When the reaction Ru(tmm)(CO)3 → Ru(tmm)(CO)2* + CO (Ru(tmm)(CO)3 = tricarbonyl(trimethylenemethane)ruthenium) on amorphous SiO2 surface bearing 4.1 OH groups per nm² (A = 1.45 nm² per cell) is calculated with rev-vdW-DF2//r2SCAN+rVV10 (remark: r2SCAN+rVV10 missed its lab check on barriers; one patch of a glass that a learned potential made; the adsorbed and transition states count from slightly different forms of the surface; the saddle may be that of another motion; the slab has a lower form), the activation barrier (from the adsorbed state) is 1.81 eV.
When the reaction AsH3(g) → AsH2* + H* (dissociative adsorption) at the two atoms of one dimer (bare Si and bare Si) on clean Si(001)-(2×1) surface with a nearby Ge atom in the nearest equivalent top site without a bond to the reaction site (A = 2.36 nm² per surface cell) is calculated with HSE06-D3(BJ)//r2SCAN+rVV10 (remark: r2SCAN+rVV10 missed its lab check on barriers), the activation barrier (from the adsorbed state) is 0.64 eV, the transition-state energy (relative to the separated reactants) is -0.53 eV and the reverse barrier is 2.05 eV.
We ran r2SCAN+rVV10 on the reaction Cl* + H* → HCl(g) (recombinative desorption) at the two atoms of one dimer (Si-Cl and Si-H) on otherwise clean Si(001)-2x1 strained in plane by −1.5% (A = 2.29 nm² per surface cell) (remark: this method missed its lab check on barriers; no saddle was found) and found that its activation barrier is 2.89 eV.
We ran r2SCAN+rVV10 on the reaction PH3(g) → PH2* + H* (dissociative adsorption) at the two atoms of one dimer (bare Si and bare Si) on clean Si(001)-(2×1) surface with a nearby Sb atom in the nearest equivalent top site without a bond to the reaction site (A = 2.36 nm² per surface cell) (remark: this method missed its lab check on barriers; the adsorbed state is at another site) and found that its activation barrier (from the adsorbed state) is 0.73 eV.
When the reaction Ru(acac)2(CO)2 → Ru(acac)(CO)2* + acac* (with further changes of bonds; Ru(acac)2(CO)2 = bis(acetylacetonato)dicarbonylruthenium) on bare C54-phase TiSi2(001) (A = 1.57 nm² per cell) is calculated with r2SCAN+rVV10 (remark: this method missed its lab check on barriers; a higher saddle may lie on the way; a lower, reacted state exists; crowded by its periodic images; includes a rearrangement of the surface; other bonds change too; the adsorbed molecule has a nearly broken bond; the slab has a lower form), the activation barrier (from the adsorbed state) is 1.24 eV.
When the reaction MoO2Cl2 → MoO2Cl* + Cl* (dissociative adsorption) on clean Ag(111) (A = 1.15 nm² per surface cell) is calculated with rev-vdW-DF2//r2SCAN+rVV10 (remark: r2SCAN+rVV10 missed its lab check on barriers; the saddle may be that of another motion), the activation barrier (from the start of the path) is 0.10 eV, the transition-state energy (relative to the separated reactants) is -0.42 eV, the reverse barrier is 0.07 eV and the overall barrier (largest rise from any state to a later one) is 0.12 eV.
We ran r2SCAN+rVV10 on the reaction Ru(cymene)(chd) → Ru(cymene)* + chd (Ru(cymene)(chd) = (1,3-cyclohexadiene)(p-cymene)ruthenium) on a-Si3N4 slab terminated by NH2 (4.3 nm⁻²) and NH (4.3 nm⁻²) (A = 1.16 nm² per cell) (remark: this method missed its lab check on barriers; a lower path may exist; its edge-sharing tetrahedra may be unusually reactive; one patch of a glass that a learned potential made; the slab has a lower form) and found that its activation barrier (from the adsorbed state) is 3.04 eV and its transition-state energy (relative to the separated reactants) is 2.01 eV.
When the reaction O-H* + AlMe3 → O-AlMe2* + CH4 (first ligand exchange) on hydroxylated monoclinic HfO2(001), with 7.6 bridging OH per nm² (1.06 nm² cell) is calculated with HSE06-D3(BJ)//r2SCAN+rVV10 (remark: r2SCAN+rVV10 missed its lab check on barriers), the activation barrier (from the adsorbed state) is 0.54 eV, the transition-state energy (relative to the separated reactants) is -1.36 eV and the reverse barrier (from the adsorbed products) is 1.36 eV.
When the reaction SiH4(g) + H* → SiH3* + H2(g) (exchange with a surface group; the molecule's Si atom gives one of its own H atoms to the leaving group, and takes the surface's) at a surface Ge atom on H-covered Ge(111) (A = 1.25 nm² per surface cell) is calculated with HSE06-D3(BJ)//r2SCAN+rVV10 (remark: not checked against measurements), the activation barrier (from the adsorbed state) is 2.40 eV, the transition-state energy (relative to the separated reactants) is 2.18 eV, the reverse barrier (from the adsorbed products) is 2.64 eV and the overall barrier (largest rise from any state to a later one, desorption included) is 2.40 eV.
When the reaction Hhfac → C5HF6O2* + H* (by C-H scission; Hhfac = hexafluoroacetylacetone (enol)) on clean Mo(110) (A = 1.12 nm² per cell) is calculated with RPBE//r2SCAN+rVV10 (remark: r2SCAN+rVV10 missed its lab check on barriers), the activation barrier (from the adsorbed state) is 0.54 eV and the transition-state energy (relative to the separated reactants) is -0.52 eV.
We ran rev-vdW-DF2//r2SCAN+rVV10 on the reaction NH2* → NH* + H* (decomposition of an adsorbed fragment; the group's H moves to a surface N atom that is three or more bonds from its site, and its N atom bonds to a surface Ga atom that is two bonds from its site) at two bonded surface atoms (Ga-NH2 and N-H) on otherwise adsorbate-free GaN(11-20) surface (A = 1.14 nm² per surface cell) (remark: r2SCAN+rVV10 missed its lab check on barriers) and found that its activation barrier is 1.60 eV and its reverse barrier is 0.07 eV.
When the reaction MoCl5 → MoCl4* + Cl* at a full inhibitor layer of ethanol (bound by EtOH → C2H5O* + ½ H2; 6.7 per nm²) on clean (100)-oriented TiN surface (A = 1.78 nm² per cell) is calculated with optB88-vdW//r2SCAN+rVV10 (remark: not checked against measurements; an unconfirmed saddle; the adsorbed precursor is ionized, so this holds only at about one per cell), the activation barrier (from the adsorbed state) is 1.08 eV.